Simulation summary

Within rev-vdW-DF2//PBE0-D3(BJ), the gas-phase reaction CH3C(CH2)NCH2 → CH3CCH + CH2NH (remark: not checked against measurements) is found to have a reaction enthalpy Δ_rH at T = 298 K of 156.5 kJ/mol.

Within ωB97M-V//PBE0-D3(BJ), the gas-phase reaction cyclo[C(CH3)(SiH3)CHCHCHCH] → cyclo[CH(CH3)CHCHCHCH] + SiH2 (remark: not checked against measurements) is found to have a reaction enthalpy Δ_rH at T = 298 K of 238.4 kJ/mol.

the protolytic elimination of H₂ from GeH₄ + HCOOH to form GeH₃OCHO in the gas phase was studied in ωB97M-V//ωB97X-D3(BJ), where its enthalpy change of the reaction at 298 K equals -24.3 kJ/mol, its Gibbs free energy change for the reaction at 100 °C and 1 bar equals -15.8 kJ/mol, its Gibbs free energy change for the reaction at 200 °C and 1 bar equals -14.1 kJ/mol, its Gibbs free energy change for the reaction at 300 °C and 1 bar equals -12.7 kJ/mol and its Gibbs free energy change for the reaction at 400 °C and 1 bar equals -11.7 kJ/mol.

Within CCSD(T)//PBE0-D3(BJ), the gas-phase reaction Ti(C5Me5)(OMe)3 + H2 → TiH(OMe)3 + C5Me5H (remark: not checked against measurements) is found to have a reaction enthalpy ΔH_r at T = 298 K of 157.6 kJ/mol.

the gas-phase ligand-exchange reaction MoO₂I₂ + Si₂H₆ → MoH(O)₂I + SiH₃SiH₂I was studied in r2SCAN-D4//ωB97X-D3(BJ) (remark: not checked against measurements), where its enthalpy change of the reaction at 298 K equals 63.4 kJ/mol.

the gas-phase abstraction Ru(EtCp)(dmpd) + CH3 → Ru(cyclo[C(CH2CH2)CHCHCHCH])(dmpd) + CH4 (dmpd: 2,4-dimethylpentadienyl) was studied in r2SCAN-D4//ωB97X-D3(BJ) (remark: the same calculation in ωB97M-V missed its lab check on transition metals' reaction enthalpies), where its enthalpy change of the reaction at 298 K equals 34.1 kJ/mol.

the gas-phase reaction SiI4 → SiI2 + I2 was studied in optB88-vdW//PBE0-D3(BJ) (remark: not checked against measurements), where its reaction enthalpy Δ_rH at T = 298 K equals 240.8 kJ/mol.

Within PW6B95-D3(BJ)//ωB97X-D3(BJ), the gas-phase protolysis MoOCl3 + CH3OH → MoO(CH3O)Cl2 + HCl (remark: the same calculation in ωB97M-V missed its lab check on transition metals' reaction enthalpies) is found to have an enthalpy change of the reaction at 298 K of 1.1 kJ/mol.

the gas-phase ligand-exchange reaction BCl₃ + AlH₃ → BHCl₂ + AlH₂Cl was studied in r2SCAN-D4//ωB97X-D3(BJ) (remark: not checked against measurements), where its enthalpy change of the reaction at 298 K equals -89.9 kJ/mol.

the gas-phase reaction BH2N(C(CH3)(NCH3))(CH3) → BH2N(C(CH3)(N))(CH3) + CH3 was studied in rev-vdW-DF2//PBE0-D3(BJ) (remark: not checked against measurements), where its reaction enthalpy Δ_rH at T = 298 K equals 330.9 kJ/mol.

the gas-phase oxidative-addition pathway from CuI + H₂ to CuH₂I was studied in PBE0-D3(BJ)//ωB97X-D3(BJ) (remark: the same calculation in ωB97M-V missed its lab check on transition metals' reaction enthalpies; a species has a lower, rearranged form; the path may end in a higher isomer of the product; a species is a high-lying triplet, not what would really form), where its enthalpy change of the reaction at 298 K equals 229.9 kJ/mol.

the gas-phase reaction Y(NiPr2)3 → Y(NHiPr)(NiPr2)2 + propene was studied in ωB97M(2)//PBE0-D3(BJ) (remark: not checked against measurements), where its reaction enthalpy ΔH_r at T = 298 K equals 82.8 kJ/mol.

Within ωB97M-V//PBE0-D3(BJ) in PySCF, the gas-phase reaction BH2(tBu) → BH3 + Me2C=CH2 (remark: not checked against measurements) is found to have a reaction enthalpy ΔH_r at T = 298 K of 114.5 kJ/mol.

the gas-phase reaction AlBrCl2 → AlCl2 + Br was studied in optB88-vdW//PBE0-D3(BJ) (remark: not checked against measurements), where its reaction enthalpy Δ_rH at T = 298 K equals 389.6 kJ/mol.

Within PBE0-D3(BJ), the gas-phase reaction BH2OH → BHOH + H (remark: not checked against measurements) is found to have a reaction enthalpy Δ_rH at T = 298 K of 416.9 kJ/mol and a ΔS_rxn (298 K, 1 bar) of 116 J/(mol K).

the gas-phase silylation MoO2(acac)2 + Si2H6 → MoO2(SiH3)(acac) + SiH3OC(CH3)(CHC(CH3)(O)) (acac: acetylacetonate) was studied in ωB97M-V//ωB97X-D3(BJ) (remark: not checked against measurements; a species has a lower, rearranged form), where its enthalpy change of the reaction at 298 K equals 49.5 kJ/mol, its Gibbs free energy change for the reaction at 100 °C and 1 bar equals 35.0 kJ/mol, its Gibbs free energy change for the reaction at 200 °C and 1 bar equals 31.2 kJ/mol, its Gibbs free energy change for the reaction at 300 °C and 1 bar equals 27.4 kJ/mol and its Gibbs free energy change for the reaction at 400 °C and 1 bar equals 23.7 kJ/mol.

the gas-phase reaction MoF6 + SiH4 → MoHF5 + SiH3F was studied in ωB97M(2)//PBE0-D3(BJ) (remark: not checked against measurements), where its reaction enthalpy ΔH_r at T = 298 K equals 9.1 kJ/mol.

Within ωB97M-V//PBE0-D3(BJ), the gas-phase reaction SiMe3Et → SiHMe3 + C2H4 (remark: not checked against measurements) is found to have a reaction enthalpy ΔH_r at T = 298 K of 129.5 kJ/mol, a ΔG (298 K, 1 bar) of 86 kJ/mol, a ΔG (500 K, 1 bar) of 56 kJ/mol and a ΔG (700 K, 1 bar) of 26 kJ/mol.

Within RPBE//PBE0-D3(BJ), the gas-phase reaction Ni(Me-amd)2 → Ni(Me-amd)(CH3) + CH3NCNCH3 (Me-amd: N,N'-dimethylacetamidinate) (remark: not checked against measurements; a ground state's spin is unsure) is found to have a reaction enthalpy Δ_rH at T = 298 K of 192.4 kJ/mol.

Within rev-vdW-DF2//PBE0-D3(BJ), the gas-phase reaction Al(dmap)(CH3)2 → Al(dmap)(CH3) + CH3 (dmap: 1-dimethylamino-2-propoxide) (remark: not checked against measurements) is found to have a reaction enthalpy Δ_rH at T = 298 K of 342.5 kJ/mol.

Within r2SCAN+rVV10//PBE0-D3(BJ), the gas-phase reaction Al(C2H5)Br2 → Al(CH2)Br2 + CH3 (remark: not checked against measurements) is found to have a reaction enthalpy Δ_rH at T = 298 K of 318.0 kJ/mol.

the protonolysis reaction Zn(C₂H₅)₂ + (CH₃)₂NNH₂ → Zn(CH₃N(CH₃)NH)(C₂H₅) + C₂H₆ in the gas phase was studied in PW6B95-D3(BJ)//ωB97X-D3(BJ), where its enthalpy change of the reaction at 298 K equals -51.1 kJ/mol.

Within PBE0-D3(BJ), the gas-phase reaction Al(N(CH3)2)2I → Al(N(CH3)2)2 + I (remark: not checked against measurements) is found to have a reaction enthalpy Δ_rH at T = 298 K of 352.0 kJ/mol and a ΔS_rxn (298 K, 1 bar) of 135 J/(mol K).

Within ωB97M-V//ωB97X-D3(BJ), the gas-phase reaction Al(CH3CH(CH3)O)(CH3)2 + Si(OH)(OSiH3)3 → Al(OSi(OSiH3)3)(CH3CH(CH3)O)(CH3) + CH4 (second reactant: a molecular model of a lone silanol; surface modeled: silica) (remark: not checked against measurements; the new group bends back onto the metal, which a surface may not allow) is found to have an enthalpy change of the reaction at 298 K of -181.2 kJ/mol, a Gibbs free energy change for the reaction at 100 °C and 1 bar of -137.4 kJ/mol, a Gibbs free energy change for the reaction at 200 °C and 1 bar of -126.4 kJ/mol, a Gibbs free energy change for the reaction at 300 °C and 1 bar of -115.3 kJ/mol and a Gibbs free energy change for the reaction at 400 °C and 1 bar of -104.3 kJ/mol.